reaction Rh(MeCp)(chd)* → Rh(MeCp)* + chd* on Rh(111) precovered with 7.6 CO per nm², 1.57 nm² cell, chd: 1,3-cyclohexadiene
functional: harmonic transition-state theory on RPBE//rev-vdW-DF2
remark: the barrier may be too high, as the path starts above the reactants' lowest state; any barrier to entering the layer is left out; may be too fast, as any rise to the separated fragments isn't counted
log10 γ (reaction probability per gas-phase collision with the surface, no blocking by the layer, 300 °C): -26.7